First-principles data

crystal  symmetry  case  experiment  functional  result
ordered In0.75Al0.25As  No. 160  -  -  MS-PBEl  calculated smallest direct gap 0.208 eV
ordered Cs0.4Li0.6At  No. 12  ε_biax = +3.6% in the (100) plane, all other strains zero  -  HISS+SOC  calculated smallest direct gap 3.056 eV
Cd2HgS2Te  No. 119  -  -  r2SCAN+rVV10  calculated smallest direct gap 0.531 eV
TlTaF6  Fm-3m  -  -  HSE06 hybrid DFT  calculated smallest direct gap 6.242 eV
NaCa2AsO  P4/mmm  -  -  HSE06 hybrid DFT  calculated smallest direct gap 1.715 eV
Ca2AsF  No. 59  -  -  HSE06 hybrid DFT  calculated smallest direct gap 1.775 eV
YAlO3  No. 156  -  -  HSE06 hybrid DFT  calculated smallest direct gap 4.630 eV
chalcopyrite AgInS2  -  uniaxial strain ∥ [100]: -1%  unstrained AgInS2 (tetragonal chalcopyrite, I-42d): band gap 1.87 eV  HSE06 hybrid DFT  calculated smallest direct gap 1.519 eV; energy relative to the unstrained cell 0.215 meV/atom; uniaxial stress, positive in tension -0.276 GPa
K3RbBeAs2  No. 160  -  -  WC  calculated smallest direct gap 0.910 eV
ScSn2TaO6  No. 38  -  -  TASK  calculated smallest direct gap 3.648 eV
Mg2CdSe2Te  No. 36  -  -  r2SCAN meta-GGA  calculated smallest direct gap 2.457 eV
Lu2Al2GaN5  No. 166  -  -  DFT-LDA  calculated smallest direct gap 1.819 eV
MgCd2PbSSe3  Pm  -  -  HSE06 hybrid DFT  calculated smallest direct gap 2.242 eV
Cd2HgSeTe2  C2  -  -  GGA-PBEsol  calculated smallest direct gap 0.613 eV
LuAuOSe  No. 67  -  -  HSE03  calculated smallest direct gap 0.991 eV
Rb2PdSe2  Immm  -  -  r2SCANh  calculated smallest direct gap 2.288 eV
ordered MgS0.25Te0.75  No. 8  (001) biaxial strain, ε = +1%  -  GLLB-SC  calculated smallest direct gap 3.886 eV
Li4CuNBrCl  No. 44  ε_biax = +1% in the (010) plane, all other strains zero  -  DSH  calculated smallest direct gap 3.974 eV
Cs4TlBr5  No. 79  (001) biaxial strain, ε = -0.5%  -  DD-r2SCANH+SOC  calculated smallest direct gap 6.049 eV
Cs2ZnGeTe4  No. 121  -  -  GW (G0W0@PBE)  calculated smallest direct gap 2.258 eV
ordered In0.5Ga0.25Al0.25P  No. 156  at a pressure of 4 GPa  -  optB88-vdW  calculated smallest direct gap 0.730 eV
Hf3GeO8  No. 47  -  -  HSE06 hybrid DFT  calculated smallest direct gap 3.298 eV
KLi2F3  No. 71  (010) biaxial strain, ε = +0.8%  -  GGA-PBEsol  calculated smallest direct gap 7.122 eV
Ba3SrNb2O9  No. 164  ε_biax = +2.4% in the (0001) plane, all other strains zero  -  M08-SO  calculated smallest direct gap 7.318 eV